DFT results

HfAs [R3m], neutral As vacancy (site 2 of 2), 28-atom cell | HSE06 | N(E) within ~0.4 eV of EF 0.260 states/eV per atom
ordered TiSi0.5Ge1.5 [C222] | LDA | N(E) within ~0.4 eV of EF 0.397 states/eV per atom
HfNbZn2 [P4/mmm] | r2SCAN+SOC | N(E) within ~0.4 eV of EF 0.564 states/eV per atom
Ru2CoCu4Al [R3m] | AM05 | N(E) within ~0.4 eV of EF 0.818 states/eV per atom | degree of spin polarisation around EF -16.97 % | highest spin moment of any atom 1.597 Bohr magnetons
ordered MnP0.25As0.75 [Pm] | r²SCAN (remark: doubtful) | N(E) within ~0.4 eV of EF 0.424 states/eV per atom | degree of spin polarisation around EF 9.88 % | highest spin moment of any atom 3.762 Bohr magnetons
Mg4HfZr3Cu3AgIn4 [R3m] | BEEF-vdW (remark: doubtful) | N(E) within ~0.4 eV of EF 0.544 states/eV per atom
TiRuSi [Pnma] | BLYP | N(E) within ~0.4 eV of EF 0.580 states/eV per atom
YPo [Fm-3m], bismuth dopant on a polonium site (Bi_Po), 6.25% Bi substitution | r²SCAN | N(E) within ~0.4 eV of EF 0.653 states/eV per atom
Ge5Te6 [C2/m] | r2SCAN+rVV10 | N(E) within ~0.4 eV of EF 0.441 states/eV per atom
Mg4NbPd5 [P4/mmm], neutral palladium vacancy (V_Pd) (site 2 of 3), 40-atom supercell | LAK | N(E) within ~0.4 eV of EF 0.403 states/eV per atom
La2PtZn3Ga4 [P-4m2], neutral Ga vacancy (site 2 of 3), 40-atom cell | optPBE-vdW | N(E) within ~0.4 eV of EF 0.508 states/eV per atom
La2AlSi [Pmc21], neutral aluminum on the lanthanum site (Al_La) (7-fold site), 32-atom supercell | LDA | N(E) within ~0.4 eV of EF 0.829 states/eV per atom
BaEu3Ti4O10 [I4/mmm] | HSEsol | N(E) within ~0.4 eV of EF 0.204 states/eV per atom | degree of spin polarisation around EF 29.92 % | highest spin moment of any atom 6.880 Bohr magnetons
MgLaYAl [F-43m] | r²SCAN | N(E) within ~0.4 eV of EF 0.605 states/eV per atom
BaPtZn4 [Pmma], neutral barium vacancy (V_Ba), 24-atom supercell | LDA | N(E) within ~0.4 eV of EF 0.453 states/eV per atom
RuCoNiAl3 [P4mm], lead dopant on an aluminum site (Pb_Al) (next to 6 Al, 4 Co and 4 Ni), substitution level 1/12 | GAM | N(E) within ~0.4 eV of EF 0.498 states/eV per atom | degree of spin polarisation around EF -1.37 % | total magnetic moment per cell 1.228 Bohr magnetons | highest spin moment of any atom 0.435 Bohr magnetons